Simulation summary

* gas-phase dissociation SiMe(OEt)⁺ → Si(OEt)⁺ + CH3: ωB97M-V//ωB97X-D3(BJ) (remark: not checked against measurements) dissociation energy at 0 K 1.30 eV